First-principles data

At the r2SCAN+rVV10 level, a free-standing (100) slab of monoclinic (P21/c) ZrO<sub>2</sub> with 4 cation layers (bare surfaces) (remark: not checked against measurements; the k-mesh can miss a band edge) shows an ionisation energy (mean of both faces) of 7.54 eV, an electron affinity (mean of both faces) of 3.55 eV and a computed band gap (counting any surface states) of 3.98 eV.
At the r2SCAN+rVV10 level, a free-standing (010) slab of monoclinic (P21/c) Hf<sub>0.5</sub>Zr<sub>0.5</sub>O<sub>2</sub> with 6 cation layers (Hf and Zr ordered on alternate planes, 1 peroxide-forming O added to each side of the 27 Å² slab cell) (remark: not checked against measurements; the k-mesh can miss a band edge) shows an ionisation energy (mean of both faces) of 8.00 eV, an electron affinity (mean of both faces) of 4.04 eV and a computed band gap (counting any surface states) of 3.95 eV.
At the HSE06 on r2SCAN+rVV10 geometries level, a freestanding (110)-oriented tetragonal HfO<sub>2</sub> (P42/nmc) thin film with a thickness of 6 cation layers (clean surfaces, relaxed under symmetry constraints at biaxial strain ε = +1.5%, indices of the 3.6 × 3.6 × 5.2 Å bulk cell) (remark: not checked against measurements; keeps its phase only while its symmetry is held; the k-mesh can miss a band edge) shows an ionisation energy (mean of both faces) of 8.00 eV, an electron affinity (mean of both faces) of 3.10 eV and a computed band gap (counting any surface states) of 4.90 eV.